Simulation summary

HISS predicts that a Si DB backed by three Si atoms near the Si(001)/HfSiO4 interface (0.5 Å into the Si from interface 2, the lower (001) face of Si against HfSiO4, total charge -1, reaction: Si-H → H in one of that atom's back bonds) (remark: one path at one site in one model; a carrier stays in the bands, so the reacting atoms have another charge; the same calculation in HSE06 missed its lab check) has a ΔE‡ (forward) of 1.83 eV, a backward barrier of 0.21 eV and an energy change of the reaction (products minus reactants) of 1.63 eV.
HSE06 predicts that a normal As-As bond close to the interface between Al2O3 and the As-terminated GaAs(001) surface (1.0 Å into the GaAs from interface 1, the upper As-terminated (001) face of GaAs against Al2O3, total charge 0, reaction: among the atoms of As-As + HF, a step that breaks As-H and forms As-H) (remark: one path at one site in one model; a more direct path may be much lower; not checked against measurements) has a ΔE‡ (forward) of 1.66 eV and a backward barrier of 1.11 eV.
HISS gives a threefold-coordinated C adatom atop a second-layer C, bonded to three Si and carrying a dangling bond, near the SiO2/4H-SiC interface on the polar faces (0.5 Å into the amorphous SiO2 from interface 1, the Si face, (0001), of 4H-SiC against SiO2, total charge +1, reaction: among the atoms of C-H + H in a bond of the channel, a step that breaks C-H, Si-C and Si-H and forms C-Si and C-H) (remark: one path at one site in one model; a more direct path may be much lower; the same calculation in HSE06 missed its lab check) a ΔE‡ (forward) of 1.20 eV and a backward barrier of 3.82 eV.
r2SCAN predicts that a Si dangling bond (backed by two Si and one Ge, a centre of the Pb family) near the interface of SiO2 on biaxially strained Si0.75Ge0.25(001) (in-plane lattice constant of Si) (0.9 Å into the Si0.75Ge0.25 from interface 1, total charge 0, reaction: Si-H + NH3 → Si-NH2 + H2) (remark: one path at one site in one model; not checked against measurements) has a ΔE‡ (forward) of 1.44 eV, a backward barrier of 1.30 eV and an energy change of the reaction (products minus reactants) of 0.14 eV.
HSE06 gives an O vacancy near the SiO2/Si(001) interface (model 3) (0.1 Å into the amorphous SiO2 from interface 1, total charge 0, reaction: Si-Si + NH3 → Si-NH2 + H-Si) (remark: one path at one site in one model; the bonds that change differ from those named; may include a change elsewhere in the stack; not checked against measurements) a ΔE‡ (forward) of 1.68 eV, a backward barrier of 2.02 eV and an energy change of the reaction (products minus reactants) of -0.34 eV.
HISS predicts that a Ga dangling bond back-bonded to three As atoms near the Al2O3/In0.5Ga0.5As(110) interface (1.2 Å into the In0.5Ga0.5As from interface 1, the upper (110) face of In0.5Ga0.5As against Al2O3, total charge 0, reaction: Ga-H + H′2 → Ga-H′ + HH′) (remark: one path at one site in one model; not checked against measurements) has a ΔE‡ (forward) of 0.80 eV, a backward barrier of 1.23 eV and an energy change of the reaction (products minus reactants) of -0.43 eV.